First-principles data

[HSE06 (relaxed in HSE06)] N on O's site in amorphous In-Ga-Zn oxide (In:Ga:Zn = 2:1:2), at an O site originally bonded to Zn at 1.88 Å, Ga at 2.07 Å, In at 2.16 Å, In at 2.34 Å (remark: a learned potential made the glass; not checked against measurements, and a related check on crystals missed; one site in one model): defect correlation energy U_eff = -0.15 eV
[rev-vdW-DF2] Bi adatom on free-standing 1L 1H-TaS2 with one top-face S atom exchanged for O, at the transition state for passing through: energy penalty for distorting the sheet = 5.77 eV
[B3LYP-D4/C-PCM] first transition state in the aqueous cleavage of the Si-N bond of Si(NH2)F2-N(SiH3)2 (a cluster model of silicon nitride) by HF with H3O⁺, 3 further explicit waters, etchant at 1 mol/L, its parts already together, associative path; at this point: Si-F forms and H transfer: length of the Si–N bond to the leaving group = 1.668 Å, imaginary frequency magnitude = 42 cm-1, forming Si–F bond distance = 3.171 Å, ∠(incoming group···central atom–leaving group) = 82 degrees
[r2SCAN-D4/SMD//B3LYP-D4 with no outer waters] aqueous conversion of [Zn(C2H8N2)(OH)(H2O)2]⁺ (distorted trigonal bipyramidal, singlet, ligand bound by 2 amine N) to [Zn(C2H8N2)(OH)(H2O)]⁺ (tetrahedral, singlet, ligand bound by 2 amine N), balanced by liquid water; ligand, in any protonation state: ethylenediamine (remark: not checked against measurements): ΔG° at 25 °C = -4.0 kJ mol⁻¹
[HSE] monoclinic hafnium(IV) oxide (P21/c, No. 14), point defect Ru(i): distance between Ru and its nearest neighbor O in the +4 charge state = 1.89 Å, distance between Ru and its nearest neighbor O in the +3 charge state = 1.97 Å, distance between Ru and its nearest neighbor O in the +2 charge state = 2.03 Å, distance between Ru and its nearest neighbor O in the +1 charge state = 2.06 Å, distance between Ru and its nearest neighbor O in the 0 charge state = 2.08 Å, distance between Ru and its nearest neighbor O in the -2 charge state = 2.02 Å
[GGA-PBEsol] L12 scandium trialuminide (remark: not checked against measurements): specific Sharvin conductance, (001) plane = 0.585 ×10¹⁵ S/m², specific Sharvin conductance, (110) plane = 0.577 ×10¹⁵ S/m², specific Sharvin conductance, (111) plane = 0.550 ×10¹⁵ S/m², orientation-averaged ballistic conductance per unit area = 0.574 ×10¹⁵ S/m²
[r2SCAN+rVV10] amorphous SiO2 with a surface Si-CH3 density of 4.1 nm⁻², O atom (in OH; bonded to H, and to C of the surface; accepting an H bond from O, donating an H bond to O) of reacted H2O2 (split into OH (on Si) and CH4O (with CH3 from the slab, with no bond to the surface)), coverage 0.69 per nm² (remark: one small patch, and a learned potential made the glass; other products may be lower): O–H bond length = 0.97 Å, O–C bond length to the surface = 1.43 Å, d(H···A) of the H-bond accepted from O = 1.69 Å, H-to-acceptor separation in the H bond donated to oxygen = 2.02 Å, z coordinate relative to the highest non-hydrogen atom of the slab without adsorbate = -0.2 Å
[PBEsol on r2SCAN+rVV10 geometries] rutile TiO2–SnO2 with (101) superlattice ordering, 2 and 1 cation planes in turn, stress-free, space group P21/c, the ideal rutile cell's axes (remark: this method missed its lab check; the rutile cell can't hold a distortion that may lower it): a-axis high-frequency permittivity ε∞ = 5.75, ε∞ along b = 5.83, optical dielectric constant along the c axis = 6.76
[transition-state theory on optB88-vdW//r2SCAN+rVV10] TiN(111), with a full layer of O in the places of the next N, and H on one O in three, HfCl4 adsorbed on a full inhibitor layer of trimethoxy(propyl)silane (bound by Si(nPr)(OMe)3 + H* → SiC5H13O2* + CH4O; 1.8 per nm²), less one molecule per cell,, 1.62 nm² cell (remark: not checked against measurements; with estimated vibrations): Arrhenius desorption activation energy of the intact molecule at 250 °C = 1.67 eV, log10 of the first-order rate constant for molecular desorption in s⁻¹ at 150 °C = -1.2, log10 of the first-order rate constant for molecular desorption in s⁻¹ at 250 °C = 2.6, log10 of the first-order rate constant for molecular desorption in s⁻¹ at 350 °C = 5.2
[r2SCAN+rVV10] β-Si3N4(0001) with NH2 and NH coverages of 6.0 and 6.0 nm⁻², etch step (*N)2HfF2 + HF(g) → (*N)HfF3 + *NH (HF breaking the Hf-N back bond; once the site has reacted with 1 HF; Hf in place of the reacting Si atom; the site also has a dative bond to *NH; the site also has a dative bond to *NH2), 1.50 nm² cell: position of the slab's highest filled level prior to reaction, with the vacuum level set to zero = -4.73 eV, lowest unoccupied orbital energy of the initial slab on the absolute vacuum scale = -0.75 eV
[LAK on r2SCAN geometries] amorphous In-Ga-Zn oxide (In:Ga:Zn = 2:2:1), O atom (of a hydroxyl; neighbours Zn at 2.00 Å (which has 4 O), Ga at 2.01 Å (6 O), In at 2.31 Å (6 O); H at 0.975 Å; 0.98 Å from the defect) at interstitial H (charge -1; as a hydroxyl; nearest metals Ga at 2.4 Å, In at 2.4 Å, Zn at 2.5 Å, Zn at 2.7 Å and In at 3.1 Å) (remark: such values missed their lab check; a learned potential made the glass; metals trap two of the electrons, and in HSE06 such forms are almost never as stable as charge +1; includes a lasting rearrangement of the glass): C_Q(¹⁷O) = -5.74 MHz, η (EFG) = 0.28
[r2SCAN+rVV10] a shorted capacitor of wurtzite Al0.67Sc0.33N (0001) on Pt(111) and under Al(111), 8 cation planes thick, ordered alloy with zigzag chains of the rarer cation, fcc Pt and fcc Al strained to fit the film, abrupt single-domain model, polarized away from the top interface, at the interface that the polarization points toward (remark: not checked against measurements; an electrode reconstructed): areal density of Al(film)–Pt(electrode) contacts = 10.9 per nm², minimum d(Al–Pt) across the interface (film Al, electrode Pt) = 2.51 Å, ⟨d⟩ of Al(film)–Pt(electrode) contacts = 2.71 Å, areal density of Sc(film)–Pt(electrode) contacts = 14.5 per nm², minimum d(Sc–Pt) across the interface (film Sc, electrode Pt) = 2.69 Å, ⟨d⟩ of Sc(film)–Pt(electrode) contacts = 3.11 Å
[ωB97M-V//ωB97X-D3(BJ)] gas-phase dissociative electron attachment e⁻ + 4-CF3C6H4NH2 → C7H6F2N (SMILES Nc1ccc([C](F)F)cc1) + F⁻, parent molecule: 4-(trifluoromethyl)aniline (remark: not checked against measurements): minimum energy thermochemically required for the reaction at 0 K = 1.82 eV
[HSE06 on r2SCAN+rVV10 geometries] zinc blende AlN with In on 33.3% of the cation sites, stress-free, one quasi-random Al32In16N48 cell (remark: not checked against measurements): total energy difference with respect to the wurtzite phase = 22.8 meV per formula unit
[r2SCAN-D4//PBE0-D3(BJ)] the gas-phase reaction SnH3(NiPr2) → SnH4 + iPrN=CMe2 (remark: not checked against measurements): ΔH(298 K) of reaction = 45.2 kJ mol⁻¹
[GGA-PBEsol] Σ53 (6-41)[11-2] symmetric tilt grain boundary in CsCl-type IrAl (remark: not checked against measurements): work of separation of the interface = 3.23 J m-2
[GGA-PBEsol] hexagonal YIr3B2 (P6/mmm, No. 191), r2SCAN structure: specific Sharvin conductance, (0001) plane = 0.693 ×10¹⁵ S/m², specific Sharvin conductance, (10-10) plane = 0.340 ×10¹⁵ S/m², specific Sharvin conductance, (11-20) plane = 0.342 ×10¹⁵ S/m², specific Sharvin conductance, (10-11) plane = 0.626 ×10¹⁵ S/m²
[ωB97X-D3(BJ)] gaseous SiCl3(OCH2CF3)⁻, doublet, anion of: trichloro(2,2,2-trifluoroethoxy)silane: largest ∠Cl–Si–O = 103 degrees
[DFT-LDA] wurtzite AlN with B on 12.5% of the cation sites, stress-free, one quasi-random Al42B6N48 cell, uniform polarization reversal through the layered hexagonal structure (remark: not checked against measurements): ferroelectric switching barrier = 273.8 meV per formula unit, reaction energy of polarization switching, E_final − E_initial, without dopant rearrangement = 0.0 meV per formula unit
[a mean-field microkinetic model on rev-vdW-DF2 (worse than guessing on published processes)] thermal ALD of CoSi2 on Si-terminated CoSi2(111) from Co(EtCp)2, then SiH3Cl, doses: 10 Pa for 2 s then 100 Pa for 10 s, with 5 s purges (remark: this model missed its lab check; growth from the precursor alone may be false; the model has no sink for the precursor's carbon, so any that stays limits growth; no growth of CoSi2, with solid C favoured; that may be false, as this functional puts deposition too far uphill): net Co deposition per ALD cycle at 400 °C = 0.072 atoms/nm², net Si deposition per ALD cycle at 400 °C = 0.14 atoms/nm²
[r²SCAN] coincidence interface of Rh(111) with N-terminated wurtzite AlN(000-1), matched at 4:3 surface cells, rotated by 30°, AlN strained by -0.1% and -0.1% (remark: this method missed its lab check; an idealized interface): work of adhesion (W_adh) = 3.17 J m-2
[harmonic transition-state theory on rev-vdW-DF2] dissociation of adsorbed CHCHCHCCH into adsorbed CHCHCCH and CH on Ni/Si-terminated NiSi(010) (lattice parameters b < a < c) (remark: this method missed its lab check on barriers): log10(k1/s⁻¹), forward step, T = 200 °C = -1.0, log10(k1/s⁻¹), forward step, T = 300 °C = 1.5, log10(k1/s⁻¹), forward step, T = 400 °C = 3.2, log10 of the reverse rate coefficient in s⁻¹ per surface site at 300 °C, for unit coverages of the reacting species = -1.4
[scalar-relativistic r2SCAN] Al + Te system (two neutral atoms in free space), lowest electronic state found, the interaction energy over the bare nuclei's repulsion (remark: not checked against measurements): screening function at an interatomic distance of 1.1 Å = 0.00854, screening function at an interatomic distance of 1.2 Å = 0.00630, screening function at an interatomic distance of 1.3 Å = 0.00463, screening function at an interatomic distance of 1.4 Å = 0.00334, screening function at an interatomic distance of 1.5 Å = 0.00230, screening function at an interatomic distance of 1.6 Å = 0.00147
[r2SCAN with semicore states] amorphous Ga2O3, 108 O atoms, defect-free, quenched sample 1 (remark: such values missed their lab check; a learned potential made the glass): average magnitude of the ¹⁷O quadrupole coupling constant C_Q over all O atoms = 5.13 MHz, site-averaged magnitude of the ¹⁷O NMR quadrupolar coupling C_Q (98 sites with 3 metal atoms in the first coordination shell) = 5.28 MHz, site-averaged magnitude of the ¹⁷O NMR quadrupolar coupling C_Q (9 sites with 4 metal atoms in the first coordination shell) = 3.24 MHz